HSE06 run on V4AlC2P in P-6m2 finished: mean density of states in a window of roughly ±0.2 eV centred on E_F = 0.309 states/eV per atom
HSE06 run on Mg2CdHgTe4 in I-4 finished: lowest optical-branch frequency at the BZ center (negative for an imaginary mode) = 35.81 cm⁻¹
PET-OMAD-S (machine-learned potential) run on NiCuSn in I4/mmm finished: isotropic shear modulus μ (Hill approximation) = 47.10 GPa, E_VRH = 126.0 GPa, single-crystal elastic constant C11 = 163.8 GPa, single-crystal elastic constant C12 = 110.9 GPa, single-crystal elastic constant C13 = 108.7 GPa, single-crystal elastic constant C33 = 181.4 GPa
HISS+SOC run on tetragonal Ca4GeSe5 in I4 (remark: doubtful) finished: conduction-band effective mass = 0.39 mₑ
PBEsol run on hexagonal TlAgTe in P-6m2 finished: single-crystal elastic constant C44 = 10.94 GPa, ν_VRH = 0.343, polycrystalline longitudinal sound velocity = 2.538 km/s, S-wave velocity of the polycrystalline material = 1.240 km/s, Debye characteristic temperature from elastic data = 134.9 K
r2SCAN run on orthorhombic Ca2SnSe2S in Imm2, (001) in-plane biaxial strain of +1.5% (remark: without LO-TO splitting) finished: highest phonon wavenumber at q = 0 (without LO–TO splitting) = 210 cm⁻¹
r2SCAN run on trigonal MgCd2S2Te in P3m1 finished: formation energy from the elements = -0.93 eV/atom
PET-OMat-S+D3(BJ) (machine-learned potential) run on monoclinic InSb3SeTe5 in Pm finished: bulk modulus K = 36 GPa
PBEsol run on Zr3Ti3Si2P in P-62m finished: lowest optical-branch frequency at the BZ center (negative for an imaginary mode) = 166.5 cm⁻¹, phonon resistivity ρ_ph perpendicular to c at T = 300 K = 73.85 μΩ·cm, phonon-induced electrical resistivity in the c direction at 300 K = 16.33 μΩ·cm, electron-phonon coupling constant λ = 0.155, electron MFP at 300 K = 9.462 nm
PET-MAD-S 1.6 (machine-learned potential) run on orthorhombic BaScAgTe3 in Cmcm finished: average volume per atom = 30.8 Å³/atom
TPSSh run on triclinic GdAlTe2 in P1 finished: total magnetic moment per atom = 1.75 μB/atom
PBEsol run on rhombohedral ordered ZnSn0.5Si0.5O3 in R3, (11-20) in-plane biaxial strain of +2.4% finished: average volume per atom = 10.1 Å³/atom
OFR2 run on orthorhombic Ti3CoIr2Al6 in Cmmm, at 10 GPa finished: mean density of states in a window of roughly ±0.4 eV centred on E_F = 0.612 states/eV per atom
r2SCAN run on tetragonal LaTiPt2Al in I-4m2 finished: average volume per atom = 20.1 Å³/atom
PBEsol run on FeWF6 in Fm-3m finished: bulk modulus K = 90 GPa
r2SCAN run on orthorhombic Nb2TaC3 in Immm finished: average volume per atom = 11.2 Å³/atom
PET-MAD-S 1.6 (machine-learned potential) run on hexagonal TiSi2C3 in P63mc, ε_[0001] = +2%, uniaxial finished: average volume per atom = 11.4 Å³/atom
EAM (force field) run on Pt5Au in P4/mmm, at 5 GPa finished: lowest optical-branch frequency at the BZ center (negative for an imaginary mode) = 51.64 cm⁻¹
SevenNet-l3i5+D3(BJ) (machine-learned potential) run on trigonal TiP2O6F2 in P-3m1, under biaxial strain of +1.5% in the (0001) plane, other dimensions fixed (remark: without LO-TO splitting) finished: highest phonon wavenumber at q = 0 (without LO–TO splitting) = 1100 cm⁻¹
HSE06 run on GaAl2P2Sb in Imm2, on the lattice of GaAl2P2As finished: calculated energy gap = 1.42 eV
MACE-MPA-0 (machine-learned potential) run on monoclinic Sn2PbSi5 in Cm finished: bulk modulus K = 60 GPa
PBEsol run on tetragonal Ba2AlO3Br in P4/nmm finished: average volume per atom = 18.0 Å³/atom
PBEsol run on tetragonal Lu2AuO2 in I4/mmm finished: average volume per atom = 16.2 Å³/atom
r2SCAN run on Sc3Se in Cmcm finished: bulk modulus K = 73 GPa